α-quartz SiO2, C_O, charge -1, spin 1/2, about C1 symmetry, nucleus: O with 2 Si at 1.60 to 1.65 Å, 2.81 Å from the atom with the most spin
functional: r²SCAN on HSE06 geometries
C_Q(¹⁷O): -4.74 MHz
local spin population from Voronoi analysis: 0.031 electrons

o-HfO2 in Pca21, no. 29, v_O, charge -1, spin 1/2, on the O site with 4 Hf at a mean 2.18 Å, about C1 symmetry, nucleus: O with 3 Hf at 2.01 to 2.18 Å, 2.18 Å from the atom with the most spin
functional: r²SCAN on HSE06 geometries
remark: the electron may be partly the host's own
C_Q(¹⁷O): 1.78 MHz
local spin population from Voronoi analysis: 0.055 electrons